{"compound": "GaN", "system": "Li-Mn pair (Li_Ga–Mn_Ga), charge -2, Cs symmetry, local vibrational mode: the 6th highest of 8, in a phonon gap", "method": "r2SCAN", "remark": "its lab check passed, but had no case like this", "harmonic isotope shift for ⁷Li → ⁶Li substitution at the defect Li site [cm^-1]": 8.4}
{"compound": "zinc-blende AlAs", "space_group": "F-43m", "system": "O on As's site next to O on As's site, charge +2, C2v symmetry, local vibrational mode: the 5th highest of 10 found about its light atoms", "method": "r2SCAN", "remark": "further local modes may be missing; may lie within the host's longitudinal optical band", "harmonic isotopic frequency shift on replacing ¹⁶O with ¹⁸O at both O sites of the defect [cm^-1]": -2.1}
{"compound": "alpha-Al₂O₃", "space_group": "R3̄c", "system": "C-Mg pair (C_Al–Mg_Al), charge +3, C1 symmetry, local vibrational mode: the 2nd highest of 3", "method": "r2SCAN", "remark": "its lab check passed, but had no case like this; the ground state's spin is unsure", "harmonic vibrational frequency shift on substituting ¹³C for the defect's ¹²C [cm^-1]": -39.0}
{"compound": "InP", "system": "Cd-Si pair (Cd_In–Si_In), charge 0, Cs symmetry, local vibrational mode: the 2nd highest of 8 found about its light atoms", "method": "r2SCAN", "remark": "further local modes may be missing", "harmonic vibrational frequency shift on substituting ³⁰Si for the defect's ²⁸Si [cm^-1]": -7.9}